Simulation summary

We ran r2SCAN meta-GGA on CuAu-I-type PtMn and found that its Mn spin moment is 4.10 μB. Experiment gives it an ordered moment of 4.3 μB (for Mn, atomically ordered). When MoI2 (Cmce, #64) is calculated with AM05 (remark: it relaxed far from the starting structure), the E_form is -0.39 eV per atom. In experiments on it, the formation enthalpy is -105 kJ/mol. When BaV2O6·H2O (P2_12_12_1, #19) is calculated with revPBE+D3, the bulk modulus B_0 is 34 GPa. We ran r2SCANh on rock-salt RbH (Fm-3m) and found that its E_form is -0.26 eV per atom. In experiments on it, the formation enthalpy is -12 kcal/mol (rock-salt, 298 K).